Simulation summary

HSE06 predicts that a substitutional tellurium impurity at the sulfur site (site 1 of 2) in scandium(III) sulfide (Fddd) (1 out of 24) (remark: doubtful: it includes the strain energy of another functional's geometry) has a substitutional energy of 1.53 eV. MACE-MPA-0 (machine-learned potential) predicts that a substitutional tin impurity at the bismuth site in CaCuBi (P63mc) (1 out of 8) has a substitutional energy of -0.02 eV. HSE06 predicts that Mo substituting for Ta in TaNbCo3Cu (Amm2) (1 in 6) (remark: doubtful: the cells may differ in a second way, such as a distortion that only some of them made, so their differences needn't come from the stated change) has a substitutional energy of 0.25 eV. MS-B86bl predicts that a substitutional lead impurity at the indium site (site 2 of 4) in RhIn5 (Pmma) (1 out of 20) (remark: doubtful: it includes the strain energy of another functional's geometry) has a substitutional energy of 0.12 eV. r²SCAN+rVV10 predicts that Sn substituting for Ti (next to 5 C and 1 N) in TiNbCN (C2/m) (1 in 12) (remark: doubtful: it includes the strain energy of another functional's geometry) has a substitutional energy of 6.59 eV. r²SCAN+D3(BJ) predicts that a substitutional bromine impurity at the iodine site (next to 3 Mg) in Mg2VI6 (P-1) (1 out of 24) has a substitutional energy of -0.57 eV. PBEsol predicts that Mn substituting for Ni in Ni2SiO4 (Fd-3m) (1 in 8) has a substitutional energy of -1.28 eV. HSE06 gives Sb substituting for Ge in La3Pt3Ge (P-1) (1 in 4) a substitutional energy of -0.26 eV. PBEsol predicts that Ga substituting for Sb in Pd6Ge2Sb (P31m) (1 in 6) (remark: doubtful) has a substitutional energy of -0.93 eV. HSE06 predicts that a substitutional tin impurity at the manganese site in NaMnSi2O6 (C2/c) (1 out of 4) has a substitutional energy of 0.51 eV. PET-OMAD-S (machine-learned potential) gives a substitutional gallium impurity at the silicon site (site 4 of 5) in Ta3Si5C8 (Pm) (1 out of 10) a substitutional energy of 0.42 eV. r²SCAN+SOC gives a substitutional carbon impurity at the sulfur site in La3Bi2S (P-3m1) (1 out of 4) (remark: doubtful: it includes the strain energy of another functional's geometry) a substitutional energy of 4.97 eV. PBEsol predicts that a substitutional silver impurity at the magnesium site (4-fold site) in magnesium boron nitride (P4/mmm) (1 out of 24) has a substitutional energy of 3.31 eV. PET-MAD-S 1.6 (machine-learned potential) gives a substitutional tin impurity at the germanium site in HfGe2SiO8 (C2/m) (1 out of 4) a substitutional energy of 0.18 eV. SOGGA predicts that lead on a lattice site in vanadium (Im-3m) (1 out of 54) (remark: doubtful: it includes the strain energy of another functional's geometry) has a substitutional energy of 0.43 eV. HSE06 gives Re substituting for Zn in ZnSnSb2 (I-42d) (1 in 8) (remark: doubtful: it includes the strain energy of another functional's geometry) a substitutional energy of 3.44 eV. HSE06 gives a substitutional tantalum impurity at the hafnium site in HZO (I41md) (1 out of 4) (remark: doubtful) a substitutional energy of 3.41 eV. LDA gives a substitutional silicon impurity at the gallium site in InGa4Sb5 (I-4) (1 out of 12) (remark: doubtful: it includes the strain energy of another functional's geometry) a substitutional energy of 1.29 eV. PET-MAD-S 1.6 (machine-learned potential) gives a substitutional silicon impurity at the gallium site (site 1 of 3) in In4Ga3AlSb8 (Pm) (1 out of 6) a substitutional energy of 1.09 eV. BEEF-vdW gives a substitutional tin impurity at the indium site in Bi3InSe6 (Cmc21) (1 out of 4) (remark: doubtful: it includes the strain energy of another functional's geometry) a substitutional energy of 0.66 eV. PBEsol predicts that a substitutional lead impurity at the strontium site in rock-salt strontium oxide (1 out of 16) has a substitutional energy of 3.39 eV. r2SCAN predicts that a substitutional copper impurity at the iridium site in V6IrNi (Pm-3) (1 out of 4) has a substitutional energy of 2.48 eV. r2SCAN gives S substituting for Cl (next to 3 K, 1 Rb and 2 Tl) in RbK2TlCl4 (P2/m) (1 in 16) a substitutional energy of 3.07 eV. HSE06 predicts that Sb substituting for Te in SnTe2 (Pa-3) (1 in 16) (remark: doubtful: it includes the strain energy of another functional's geometry) has a substitutional energy of 0.21 eV.